{"compound": "Ba₄AgAuI₂", "space_group": "P2/m", "method": "r2SCAN+rVV10", "absorption of a small sphere in water (400 to 700 nm) [μm²/μm³]": 22, "absorption of a small sphere in water (700 to 1350 nm) [μm²/μm³]": 22}
{"compound": "BaSrNiIr", "space_group": "R3m", "method": "r2SCAN+rVV10", "log moment slope with log volume": -4.93, "hydrostatic bulk modulus [GPa]": 20.4}
{"compound": "LaAg6F12", "space_group": "R-3", "method": "r2SCAN", "mean Bader charge (Ag) [e]": 1.05, "mean Bader charge (La) [e]": 2.35, "mean Bader charge (F) [e]": -0.72}
{"compound": "Ba5Pd3", "space_group": "C2/m", "method": "r2SCAN", "nearest neighbours (Ba–Pd) [Å]": 3.15}
{"compound": "ThMn12-type LaFe₁₂", "method": "r2SCAN", "nearest neighbours (Fe–Fe) [Å]": 2.38, "nearest neighbours (La–Fe) [Å]": 3.11}
{"compound": "ZrCrSi", "space_group": "I4/mmm", "method": "r2SCAN", "plasma frequency [eV]": 3.19, "rms Fermi velocity [×10⁵ m/s]": 3.83, "resistivity times mean free path [×10⁻¹⁶ Ω m²]": 19.4, "lowest plasma frequency [eV]": 2.40, "highest plasma frequency [eV]": 3.52, "resistivity times mean free path along best axis [×10⁻¹⁶ Ω m²]": 15.8}
{"compound": "GaSbO₄", "space_group": "P2₁/c", "method": "r2SCAN", "electron mass (along [101]) [m_e]": 0.23, "electron mass (along [10−1]) [m_e]": 0.29, "electron mass (along b) [m_e]": 0.29}
{"compound": "C16H22Fe3N2O20P4", "space_group": "P-1", "method": "r2SCAN+rVV10", "nearest neighbours (Fe–O) [Å]": 1.94}
{"compound": "NiAu₂F₈", "space_group": "P2₁/c", "method": "r2SCAN+U", "elastic constant (C44) [GPa]": 19.1, "elastic constant (C55) [GPa]": 36.2, "elastic constant (C66) [GPa]": 9.6, "elastic constant (C15) [GPa]": -0.6, "elastic constant (C25) [GPa]": -1.2, "elastic constant (C35) [GPa]": 8.7}
{"compound": "BaCu₂P₂", "space_group": "I4/mmm", "method": "r2SCAN", "quadrupole coupling size (Cu) [MHz]": 3.30, "highest NQR line (Cu) [MHz]": 1.65, "field gradient Vzz (P) [×10²¹ V/m²]": 10.7, "field gradient's asymmetry (P)": 0.00}
{"compound": "C₄H₁₀Cl₃N₂O₂U", "space_group": "P1̄", "method": "r2SCAN+rVV10", "mean Bader charge (N) [e]": -1.39, "mean Bader charge (H) [e]": 0.32, "mean Bader charge (U) [e]": 2.24, "mean Bader charge (C) [e]": 0.52, "mean Bader charge (O) [e]": -1.27, "mean Bader charge (Cl) [e]": -0.74}
{"compound": "Mg₂CdZn₂Te₅", "space_group": "I4̄m2", "method": "r2SCAN+rVV10", "electrons per atom (filled shells, Te 5p)": 5.2, "band centre from the valence band top (filled shells, Te 5p) [eV]": -1.98}